At the AM05 level, Cd3Mg2O6Zn [C2/m] (remark: doubtful: it includes the strain energy of another functional's geometry) shows an energy of mixing from Mg5ZnO6 and Cd5ZnO6 in the C2/m structure of 28.11 meV/atom. According to revPBE, Cd2Mg3O6Zn [C2/m] has an energy of mixing from Mg5ZnO6 and Cd5ZnO6 in the C2/m structure of 42.68 meV/atom.